First-principles data

HSE06+D3(BJ) gives a vacant O site near the amorphous SiO₂/monolayer MoS₂ interface (site in the amorphous SiO₂ film, 2.7 Å off interface 1, CN = 2 (Si)) (remark: one site in one model) a net spin moment (charge state +2) of 0.00 μB and a shortest distance across the vacancy, Si-Si (charge state +2) of 5.41 Å.
transition-state theory on PBEsol with r2SCAN+rVV10's prefactor predicts that an Re monomer at an A step, the kind with square microfacets, on Re(0001) (remark: the same calculation in r2SCAN+rVV10 missed its lab check on barriers) has a rate per path of descending the step by a hop (25 °C) of 9.6e-15 s⁻¹, a rate per path of descending the step by a hop (100 °C) of 2.1e-09 s⁻¹, a rate per path of descending the step by a hop (250 °C) of 0.0025 s⁻¹ and a rate per path of descending the step by a hop (400 °C) of 6.0 s⁻¹.
r2SCAN+rVV10 gives a supported Au_6 cluster on bare GaAs(110) (lowest-energy geometry found, no chemical reaction with the support) (remark: this method missed its lab check; may include a change of the surface itself; a larger cell may hold a lower, longer shape; the flat form isn't level) an energy to detach one atom as an isolated adatom of 1.13 eV.
detailed balance with unit sticking on r2SCAN+rVV10//rev-vdW-DF2 gives CH3C(CH3)O adsorbed on Cu(111) (remark: the same calculation in rev-vdW-DF2 missed its lab check on binding energies) a log10 of the desorption rate constant in s⁻¹ (200 °C) of 10.0, a log10 of the desorption rate constant in s⁻¹ (300 °C) of 11.0 and a log10 of the desorption rate constant in s⁻¹ (400 °C) of 11.7.
HSE06 on r2SCAN geometries predicts that Na interstitial in hydrogenated amorphous silicon (a-Si:H, 10 at.% H) (E_F halfway between the valence and conduction band edges) (remark: not checked against measurements; a learned potential made the glass) has a most stable charge state of 1 e.
r2SCAN ΔSCF on HSE06 geometries gives a Si atom (bonded to 1 H at 1.46 Å, 1 O at 1.64 Å and 2 Si at 2.33 to 2.35 Å; 0.7 Å into the Si from the interface) in a stack of SiO2 on Si(001) (model 3) (remark: atoms' shifts narrowly missed their lab check; one small model of the interface; the frozen core made Si's shifts 12% too large in test molecules) a core-level Si 2p binding-energy shift (relative to the mean line inside the Si) of 0.99 eV.
r2SCAN meta-GGA predicts that O-site N in amorphous In-Zn mixed oxide ([In]:[Zn] = 1:2) (charge state 0, N–Zn bond lengths 1.88, 1.89 and 1.92 Å) (remark: a learned potential made the glass) has a Bader charge of that N of -1.14 e.
LAK on r2SCAN geometries predicts that an O atom (bonded to 1 Ga and 2 Zn; 2.64 Å from the defect) at interstitial H (charge +1; as a hydroxyl; nearest metals Ga at 2.4 Å, Zn at 2.6 Å, Zn at 2.7 Å, Zn at 2.8 Å and Ga at 3.2 Å) in a-InGaZnO (In:Ga:Zn = 1:3:6) (remark: such values missed their lab check; a learned potential made the glass) has a quadrupole coupling C_Q of ¹⁷O of 3.72 MHz.